Computed values

At the r2SCAN+rVV10 with HSE06 band edges level, boron nitride (110) (F-43m) with a potassium tetrachloroplatinate (201) (P4/mmm) overlayer shows a valence offset (film less substrate) of 0.73 eV and a conduction offset (film less substrate) of -2.00 eV. According to r2SCAN+rVV10, I-42d AgAlS2(101) on I-42d AgGaS2(101) (remark: not checked against measurements) has a valence offset (film less substrate) of -0.25 eV and a conduction offset (film less substrate) of 0.70 eV. At the r2SCAN+rVV10 with HSE06 band edges level, gallium nitride (110) (F-43m) with a barium orthovanadate (01-12) (R-3m) overlayer shows a valence offset (film less substrate) of -2.50 eV and a conduction offset (film less substrate) of -0.16 eV. According to r2SCAN+rVV10 with HSE06 band edges, lanthanum aluminate (110) (Pm-3m) with a LuNiSb(110) (F-43m) overlayer has a valence offset (film less substrate) of 4.11 eV and a conduction offset (film less substrate) of -0.41 eV.